Crystal  Space group  Case  Functional  Result
K3H2F  Immm, #71  (100) facet, slab thickness = 5.8 Å  HSE  ionisation energy 4.1 eV
SrCa2Cu9  C2/m, #12  (100) facet, slab thickness = 8.4 Å  r²SCAN  avg. NN distance r_NN 2.581 Å; film thickness (nucleus to nucleus) 7.417 Å; separation of the closest pair of atoms 2.451 Å
Fr2MoOCl5  I4mm  (100) surface, 14.5 Å film  BEEF-vdW  electron affinity (EA) 4.9 eV
SnGeSi  I-4m2, #119  phosphorus incorporated on the germanium sublattice (PGe), site fraction 1/10  HSE  calculated width of the largest electronic gap close to E_F 0.393 eV; calculated E_LUMO − E_HOMO 0.000 eV